CAM-B3LYP gives S_O (6-fold site) in K3NO3 (I4cm) (1 in 12) a calculated energy gap between occupied and unoccupied states of 4.832 eV.